Computed values

Q: What does scalar-relativistic PBE0 give for the magnesium–potassium neutral-atom pair in isolation (lowest state identified, atoms colliding head-on, vs. initial relative kinetic energy) (remark: not checked against measurements)?
A: The classical turning point at 1 eV is 2.593 Å, the classical turning point at 3 eV is 2.107 Å, the classical turning point at 10 eV is 1.592 Å, the classical turning point at 30 eV is 1.252 Å, the classical turning point at 100 eV is 0.903 Å and the classical turning point at 300 eV is 0.626 Å.

Q: What does PBEsol give for Ca2Ir2Si (C2/c, monoclinic) (r2SCAN-optimized geometry with lattice parameters b < c < a)?
A: The ρλ product (constant mean free path, from the direction-averaged conductivity) is 38.4 ×10⁻¹⁶ Ω m².

Q: What does RPBE//r2SCAN+rVV10 give for the reaction O-H* + SiH4 → O-SiH3* + H2 (first ligand exchange) on hydroxylated α-Al2O3(0001) surface (15.3 bridging OH nm⁻²) (lateral cell area of 1.37 nm²) (remark: not checked against measurements)?
A: The pre-reaction adsorption energy, negative when bound is 0.18 eV, the E_rxn (separated products vs. separated reactants) is 1.18 eV, the overall reaction energy at the best site found, separated reactants to separated products is -0.38 eV, the energy of the adsorbed products relative to the separated reactants, before desorption is 1.21 eV and the product desorption energy is -0.03 eV.

Task: estimate the rev-vdW-DF2 result for the band of the N-H stretch of NH bonded to Hf and Si (one mode per cell) at the reacting site after the step N-H* + HfCl4 → N-HfCl3* + HCl on α-cristobalite SiO2(101) surface with 4.9 NH2/nm² (A_cell = 1.6 nm²) (remark: not checked against measurements; one of several forms of this termination; the product may have lower forms).
Answer: out-of-plane IR intensity per cell 0.4 km/mol

Q: What does r2SCAN with semicore states give for an O atom (bonded to 1 Ga and 3 Zn at 1.93 to 2.05 Å) in amorphous In-Ga-Zn oxide (In:Ga:Zn = 1:3:6) (defect-free, quenched sample 3) (remark: such values missed their lab check; a learned potential made the glass)?
A: The C_Q (e²qQ/h) of ¹⁷O is 2.56 MHz.

Task: estimate the HSE06 on r2SCAN geometries result for an O atom (bonded to 2 In, 1 Ga and 1 Zn; 3.71 Å from the defect) at interstitial H (charge +1; as a hydroxyl; nearest metals In at 2.6 Å, In at 2.6 Å, In at 2.9 Å, Ga at 3.1 Å and In at 3.1 Å) in amorphous InGaZnO4 of low density (5.24 g/cm³) (remark: such values missed their lab check; a learned potential made the glass).
Answer: C_Q (e²qQ/h) of ¹⁷O -2.05 MHz

Q: What does r2SCAN give for an In atom (bonded to 6 O; 3.44 Å from the defect) at interstitial H (charge -1; as H on metal; nearest metals In at 1.8 Å, Ga at 1.8 Å, In at 3.1 Å, Ga at 3.1 Å and In at 3.4 Å) in amorphous In-Ga-Zn-O (In:Ga:Zn = 3:1:1) (remark: such values missed their lab check, which had only other elements; a learned potential made the glass; usually not the lowest form at this charge)?
A: The ¹¹⁵In C_Q is -142 MHz and the EFG asymmetry parameter η is 0.48.

Q: What does LC-ωPBE-D3(BJ)/SMD//B3LYP-D4 with no outer waters and a literature proton hydration energy give for [ReO3Cl(H2O)2] = [ReO3Cl(OH)(H2O)]⁻ + H⁺ in aqueous solution (remark: the same calculation in ωB97M-V/SMD missed its lab check; the method's mean absolute error on like measurements is 4.1 log units)?
A: The pK_a at 25 °C is 0.9.

Q: What does ωB97X-D3(BJ) give for the gas-phase addition of H2 to CrO2Cl2 to form Cr(OH)2Cl2?
A: The activation entropy ΔS‡ at 298 K and 1 bar for the singlet pathway from isolated reactants is -126.2 J/(mol K) and the ZPE correction to the singlet barrier height measured from the isolated reactants is 11.7 kJ/mol.

Q: What does r2SCAN + SOC + Boltzmann transport with a constant mean free path give for NaAg2 (Fd-3m) (r2SCAN structure) (remark: the same calculation in r2SCAN missed its lab check)?
A: The ordinary RH at 295 K (low-field limit, negative if electron-like) is -1.71 ×10⁻¹⁰ m³/C.

Q: What does PBE0-D3(BJ)//ωB97X-D3(BJ) give for the gas-phase dissociative ionization e⁻ + Cu(allyl)2 → Cu(allyl) + allyl⁺ + 2 e⁻ (remark: not checked against measurements)?
A: The thermochemical threshold Eth(0 K) is 9.68 eV.

Task: estimate the rev-vdW-DF2 result for SiFCH3 adsorbed on Si-terminated t-WSi2(112).
Answer: net charge of the adsorbed species by Bader analysis 0.15 e, work-function difference between the surface with and without the adsorbate, one adsorbate per 1.24 nm² -0.02 eV and ω_max of the adsorbate (harmonic) 3022 cm-1

Task: estimate the RPBE + dilute-defect thermodynamics result for a zirconium-on-aluminum antisite in Al3Zr (Pm-3m, cubic) (remark: not checked against measurements).
Answer: effective defect formation energy E_f,eff from the local Arrhenius slope of concentration at 300 °C, stoichiometric compound 0.77 eV, effective defect formation energy E_f,eff from the local Arrhenius slope of concentration at 300 °C, off-stoichiometric with 0.2 at.% excess Al 1.55 eV and effective defect formation energy E_f,eff from the local Arrhenius slope of concentration at 300 °C, off-stoichiometric with 0.2 at.% excess Zr 0.00 eV

Q: What does r2SCAN+rVV10//rev-vdW-DF2 give for Ir(cyclo[C(CHCH3)CHCHCHCH])(cod) adsorbed on Al/Ir-terminated IrAl(110) (cod: 1,5-cyclooctadiene) (remark: the same calculation in rev-vdW-DF2 missed its lab check)?
A: The formation energy w.r.t. Ir(s) + CH4(g) + H2(g) is 15.12 eV.

Q: What does r2SCAN ΔSCF on r2SCAN+rVV10 geometries give for a surface Ti atom (bonded to H and 8 Si, and to Si of the adsorbate; level with the adsorbate-free surface's top heavy atom) beside reacted SiH2I2 (split into SiH2 (on Si and Ti) and 2 × I (on Ti)) on bare C54-TiSi2(001) (coverage 0.64 per nm²) (remark: its lab check passed, but had no case like this; the thin slab distorts; the surface is metastable, as it has a lower form; other products may be lower)?
A: The XPS chemical shift of Ti 2p3/2 from the substrate component is 0.51 eV, the initial-state contribution to the substrate-referenced titanium 2p3/2 binding-energy shift is 0.82 eV and the ΔBE_final(Ti 2p3/2) vs. substrate peak is -0.31 eV.

Q: What does r2SCAN ΔSCF on r2SCAN+rVV10 geometries give for a surface Ru atom (bonded to 2 H and 9 Ru, and to F of the adsorbate; level with the adsorbate-free surface's top heavy atom; one of 3 alike) beside reacted F2 (split into HF (with H from the slab, with no bond to the surface) and F (on Ru)) on 1 ML H(fcc)/Ru(0001) (adsorption density 0.99 nm⁻²) (remark: its lab check passed, but had no case like this; other products may be lower)?
A: The BE(Ru 3d5/2) relative to the Fermi edge with single-line experimental calibration is 279.87 eV, the XPS chemical shift of Ru 3d5/2 from the substrate component is -0.12 eV, the initial-state contribution to the substrate-referenced ruthenium 3d5/2 binding-energy shift is -0.04 eV and the ΔBE_final(Ru 3d5/2) vs. substrate peak is -0.08 eV.

Task: estimate the PBEsol result for a carbon substitutional on nitrogen in WC-type TaN (remark: a doubtful electronic state; not checked against measurements).
Answer: change in defect formation energy at -1.5% volumetric strain under hydrostatic deformation 46 meV, change in defect formation energy at +1.5% volumetric strain under hydrostatic deformation -47 meV, ΔEf at -2% biaxial strain in the (001) plane 130 meV, ΔEf at +2% biaxial strain in the (001) plane -129 meV, formation energy relative to the unstrained crystal at -1% strain under [100] uniaxial stress 26 meV and formation energy relative to the unstrained crystal at +1% strain under [100] uniaxial stress -20 meV

Q: What does HSE06 (partly with r2SCAN force constants) + T-matrix and Boltzmann transport give for a chromium substitutional on silicon in 3C-SiC ([defect] = 1×10²⁰ cm⁻³, q = +2, ignoring scattering from mobile carriers) (remark: the same calculation in r2SCAN missed its lab check on dopants that give free carriers; may not be converged in the phonon mesh; from a small supercell, whose images affect the defect strongly)?
A: The lattice thermal conductivity at 300 K with defect scattering from the mass difference only is 358 W/(m K).

Q: What does rev-vdW-DF2//r2SCAN+rVV10 give for HBr adsorbed on the amorphous HfO2 surface carrying 6.7 OH per square nanometre (coverage 0.84 per nm², reacted: split into Br (unbound) and H (on O), 1 Br-H bond opened) (remark: not checked against measurements; one small patch, and a learned potential made the glass; other products may be lower)?
A: The reactive adsorption energy relative to the gas-phase molecule (negative = exothermic) is -1.29 eV.

Task: estimate the RPBE-D3//r2SCAN+rVV10 result for SiH2 adsorbed on Si(100)-(2×1), with one H on each dimer atom (coverage 0.85 per nm², intact) (remark: not checked against measurements; at best metastable, as a reacted form is lower in r2SCAN+rVV10).
Answer: adsorption energy (negative if bound) -1.07 eV

Task: estimate the ωB97M-V//ωB97X-D3(BJ) result for gaseous MnO2⁺ (cation of: manganese dioxide) (remark: a ground state's spin is unsure).
Answer: lowest-energy spin multiplicity 3

Q: What does HSE06 give for an interstitial manganese atom in monoclinic Ga2O3 (at the lowest point of the migration energy curve) (remark: a rival form or path lies close; not checked against measurements)?
A: The charge-state +3 relaxation volume, Fermi level pinned to the valence band edge is 16.8 Å3 and the relaxation volume in charge state +3 with the Fermi level at the conduction band minimum is 39.1 Å3.

Task: estimate the HSE06 on r2SCAN+rVV10 geometries result for Zn,O-codoped wurtzite GaN with 2.08% of the cation sites occupied by Zn and 2.08% of the anion sites by O (zero stress, single Ga47ZnN47O SQS, homogeneous polarization switching via the nonpolar h-BN-like phase).
Answer: calculated E_gap (at the transition state) 2.72 eV

Q: What does PBE0-D3(BJ)//ωB97X-D3(BJ) give for gaseous CoS (name: cobalt monosulfide) (remark: not checked against measurements; a ground state's spin is unsure)?
A: The adiabatic electron affinity (EA_a) is 1.67 eV and the anion VDE is 1.76 eV.